DFT results

Within r2SCAN+rVV10, a Cl atom (bonded to Zr, and to 2 Hf of the surface) of intact adsorbed ZrCl4 on non-crystalline HfO2 carrying 6.7 fluorine atoms per nm² of surface (coverage 0.84 per nm²) (remark: one small patch, and a learned potential made the glass; the surface is metastable, as it has a lower form; a bond of the surface opens) is found to have a bond length Cl-Zr of 2.60 Å, a shortest bond length Cl-Hf (to the surface) of 2.88 Å, a longest bond length Cl-Hf (to the surface) of 2.93 Å and a height above the adsorbate-free surface's top heavy atom of -1.2 Å.